DFT results

single Au adatom at a close-packed step on vicinal V(110); transition-state theory on r²SCAN+rVV10 with PBEsol's prefactor (remark: this method missed its lab check on barriers); downhill hop rate across the step edge, per path, 25 °C 0.0065 s⁻¹; downhill hop rate across the step edge, per path, 100 °C 4.9 s⁻¹; downhill hop rate across the step edge, per path, 250 °C 9200 s⁻¹; downhill hop rate across the step edge, per path, 400 °C 600000 s⁻¹
single Mg adatom at a close-packed step on vicinal Ag(100); transition-state theory on RPBE with r²SCAN+rVV10's prefactor (remark: the same calculation in r2SCAN+rVV10 missed its lab check on barriers); downhill hop rate across the step edge, per path, 25 °C 660000 s⁻¹; downhill hop rate across the step edge, per path, 100 °C 1.7e+07 s⁻¹; downhill hop rate across the step edge, per path, 250 °C 6.6e+08 s⁻¹; downhill hop rate across the step edge, per path, 400 °C 5.1e+09 s⁻¹
single Sn adatom at a close-packed step on vicinal Au(100); transition-state theory on RPBE with r²SCAN+rVV10's prefactor (remark: the same calculation in r2SCAN+rVV10 missed its lab check on barriers); downhill hop rate across the step edge, per path, 25 °C 0.27 s⁻¹; downhill hop rate across the step edge, per path, 100 °C 100 s⁻¹; downhill hop rate across the step edge, per path, 250 °C 92000 s⁻¹; downhill hop rate across the step edge, per path, 400 °C 4e+06 s⁻¹
isolated Mg adatom at the A-type step (square microfacet) of Pt(111); transition-state theory on r²SCAN+rVV10 with PBEsol's prefactor (remark: this method missed its lab check on barriers; the slab's magnetism may be an artefact); downhill hop rate across the step edge, per path, 25 °C 1.7e+06 s⁻¹; downhill hop rate across the step edge, per path, 100 °C 3.2e+07 s⁻¹; downhill hop rate across the step edge, per path, 250 °C 8.7e+08 s⁻¹; downhill hop rate across the step edge, per path, 400 °C 5.5e+09 s⁻¹